clean (111) surface of copper, RuO4 adsorbed on a full inhibitor layer of isopropanol (bound by iPrOH → C3H7O* + ½ H2; 3.4 per nm²), 1.48 nm² periodic slab model | r²SCAN+rVV10 (remark: the inhibitors move aside, over an unknown barrier) | shortest adsorbate–surface O–Cu distance (O of the adsorbate, Cu of the surface): 1.95 angstrom | vertical distance of the precursor's Ru above the undisturbed layer's highest heavy atom: -0.8 angstrom | Bader net charge of the adsorbate: -2.08 e